The Pb_{Mg} defect in CuSc3Mg2 (P4/mmm) (on 1 of 8 sublattice sites) was studied in r2SCAN+SOC, where its average DOS within approximately ±0.4 eV of the Fermi level equals 0.840 states/eV per atom.